Simulation summary

Q: What does r2SCAN+rVV10 give for 1T-PtSe2 in P-3m1?
A: The DOS within ~0.4 eV of E_F is 0.208 states/eV per atom.

Q: What does PBE give for the (11-20) rhombohedral Cd2SSe surface in R3m (film thickness 4.2 Å) (remark: doubtful: it includes the strain energy of another functional's geometry)?
A: The surface energy per unit area is 0.24 J/m².

Q: What does PBEsol give for pyrochlore La2Ti2O7 in Fd-3m?
A: The density is 5.788 g/cm³, the avg. NN distance r_NN is 2.055 Å, the lattice parameter a is 10.37 Å and the average distance from Ti to its 6 nearest neighbors is 1.983 Å.
When La2Ti2O7 (monoclinic layered perovskite, P21) is measured, the density is 5.78 g/cm³ (theoretical density from unit cell).

Task: estimate the r²SCAN result for the (11-20) surface of LuThAl6 in P-6m2 (6.3 Å film).
Answer: DOS within ~0.2 eV of E_F 0.722 states/eV per atom

Task: estimate the PBEsol result for the (110) monoclinic WCrSi4 surface in C2/m (film thickness 11.6 Å) (remark: doubtful).
Answer: DOS within ~0.2 eV of E_F 0.519 states/eV per atom

Q: What does PBEsol give for Br_S in rhombohedral MgCdSSe in R3m (1 of 7 replaced)?
A: The calculated largest energy gap near the Fermi level is 1.521 eV and the calculated energy separation between the highest filled and lowest empty states is 0.000 eV.

Q: What does PET-OMat-S (machine-learned potential) give for orthorhombic Al3AsSb2 in Imm2?
A: The cell volume per atom is 27.8 Å³/atom.

Task: estimate the PBE result for the (110) surface of TaRuNiAl in P4mm (4.3 Å film).
Answer: electron work function 4.48 eV